Computed values

Si dangling bond (backed by two Si and one O) with added CH3 near the interface of SiO2 on Si0.75Ge0.25(001) strained to Si, 0.8 Å into the Si0.75Ge0.25 from interface 2; r2SCAN (remark: one site in one model; the site was built around H, so may be tight; a lower structure may be missing; its depth differs with its charge; not checked against measurements); E_bind (>0 = bound) relative to free CH₃•, charge 0 before and after 1.83 eV; binding energy relative to the gas-phase CH₃ radical (positive when bound), Fermi energy at the VBM of Si₀.₇₅Ge₀.₂₅ 1.77 eV; CH₃-radical binding energy, positive if bound, Fermi level at the gap center of Si₀.₇₅Ge₀.₂₅ 1.83 eV; binding energy (positive if bound) relative to a free CH₃ radical, Fermi level at the CBM of Si₀.₇₅Ge₀.₂₅ 1.83 eV